Calculated properties

As measured, CuAl2 (CuAl2 type, I4/mcm) has a band gap of 0 eV (a metal, no gap).
Task: estimate the HSE06 result for CuAl2 [P21/m].
Answer: calculated band gap 0.00 eV

Q: What does r²SCAN give for Sc2InAl2N5 [R3m]?
A: The static permittivity is 34.8.